First-principles data

According to r2SCAN, a neutral lithium interstitial defect in Ga7AlP8 (space group Cm) (32-atom cell) has a maximum change in position of a host atom of 0.167 Å.